monoclinic Au4Ag3In2(001) slab [C2/m], film 8.4 angstroms in thickness; hybrid DFT (HSE06); E_vac − EF: 4.30 eV
monoclinic TaWO4 [Cm], neutral W on the Ta site, supercell of 36 atoms; r²SCAN+D3(BJ); DOS within ~0.4 eV of EF: 0.254 states/eV per atom